DFT-PBE predicts that Ga₃Al₂N₂As₃ [Imm2] has an atomic volume of 18.0 Å^3/atom.

AM05 gives lithium metathioborate [R3m] (2 GPa) a hole effective mass (harmonic mean over directions) of 0.798 m0.

rVV10 gives Mo₃CrS₄Se₄ [P3m1] a lowest optical phonon frequency at Γ (imaginary shown as negative) of 18.04 cm⁻¹.

DFT-PBE gives 3C-germanium carbide (ε_[111] = +1.2%, uniaxial) a total energy per atom referenced to zero strain of 2.171 meV atom⁻¹ and a σ (uniaxial, tension positive) of 4.754 GPa.

GFN1-xTB (tight binding) gives Ge₃Sn [C2/m] (+1.5% shear, axes [001] and [010]) a total energy per atom referenced to zero strain of 0.535 meV atom⁻¹ and a σ_shear of 0.409 GPa.

hybrid DFT (HSE06) predicts that VFeP₂S₆ [C2] (+2% (001) biaxial strain) has a net magnetic moment μ of 0.10 μB/atom.

DFT-PBEsol predicts that A15 Mo₃Os (+2.4% (001) biaxial strain) has a N(E) within ~0.2 eV of EF of 1.059 states/eV per atom, a total energy per atom referenced to zero strain of 30.88 meV atom⁻¹ and a mean in-plane stress σ∥ (positive = tensile) of 12.98 GPa.

rigid-ion Morse (force field) predicts that Ba2SrTi3O9 [P4/mmm] has an atomic volume of 12.6 Å^3/atom.

SevenNet-0 (machine-learned potential) predicts that the Ta-Nb-Co compound TaNb₃Co₁₂ [Pmm2] (ε_[010] = -2.4%, uniaxial) has an atomic volume of 12.0 Å^3/atom.

DFT-PBEsol predicts that Pb₆SSe₂Te₃ [C2/m] (+1.2% (001) biaxial strain) has a maximum first-shell Se–neighbour separation r_max of 3.077 Å and a strain perpendicular to the (001) plane of -1.339 %.

PET-MAD-S 1.6 (machine-learned potential) predicts that GaAlN₂ (gallium aluminum nitride) [R3̄m] (12 GPa) has an atomic volume of 8.4 Å^3/atom.

DFT-PBE gives the Au-Cu-Sn compound AuCuSn₈ [C222] (ε_[010] = -0.8%, uniaxial) a maximum first-shell Sn–neighbour separation r_max of 3.124 Å and an average transverse strain of 0.282 %.

MACE-MPA-0 (machine-learned potential) predicts that GeNbCSn [Pmm2] (remark: doubtful: it relaxed to a cell whose proportions differ from the given one's by over 8%) has a formation enthalpy of 0.40 eV atom⁻¹.

DFT-PBEsol predicts that BaMgBiCl (barium magnesium bismuth chloride) [P4/nmm] (1 GPa) has a lattice parameter along the a axis of 5.569 Å, a lattice parameter c of 8.809 Å, a density ρ of 4.936 g/cm3, an average nearest-neighbor distance ⟨dNN⟩ of 2.706 Å, a minimum distance from Ba to its nearest neighbors of 3.030 Å and a maximum first-shell Ba–neighbour separation r_max of 3.611 Å.

DFT-PBEsol predicts that D022 niobium trialuminide has a N(E) within ~0.2 eV of EF of 0.134 states/eV per atom, an unscreened plasma energy in the basal plane of 1.612 eV, a c-axis unscreened plasma energy of 1.736 eV, a direction-averaged resistivity scaling figure of merit (ρ0λ) of 73.65 10⁻¹⁶ Ω m² and a resistivity–mean free path product in the basal plane of 79.23 10⁻¹⁶ Ω m².

DFT-PBE predicts that an ultrathin sheet of Bi₂InSbTe₆ has a lattice parameter along the a axis of 4.366 Å, a lattice constant b of 7.554 Å, an average nearest-neighbor distance ⟨dNN⟩ of 3.023 Å and a thickness excluding van der Waals radii of 7.458 Å.

DFT-PBE predicts that InGaSb₂ (indium gallium antimonide) [P3m1] has an atomic volume of 33.3 Å^3/atom.

PET-MAD-S 1.6 (machine-learned potential) gives HfZr₃Mo₂N₆ (hafnium zirconium molybdenum nitride) [P3̄m1] (+1% (112̄0) biaxial strain) a total energy per atom referenced to zero strain of 3.550 meV atom⁻¹ and a mean in-plane stress σ∥ (positive = tensile) of 4.963 GPa.

DFT-PBEsol predicts that GeZr₄O₁₀ [I4/mmm] (8 GPa) has a relative volume change of -3.042 %.

PW91 predicts that InGaN₂ (indium gallium nitride) [P3m1] has an atomic volume of 14.0 Å^3/atom.

EAM (force field) predicts that TiAl [P-6m2] (-0.8% biaxial strain in the (11-20) plane) has a lowest optical phonon frequency at Γ (imaginary shown as negative) of 94.25 cm⁻¹.

PBE+D3(BJ) gives cadmium metasilicate [C2/m] an avg. NN distance at the Cd site (5 neighbors) of 2.269 Å.

SevenNet-l3i5 (machine-learned potential) gives Na₂ZnNbO₄ (sodium zinc niobium oxide) [P6̄m2] an atomic volume of 14.4 Å^3/atom.

DFT (r2SCAN) gives Mg2CdCaSe4 [Cm] a formation enthalpy of -1.40 eV atom⁻¹.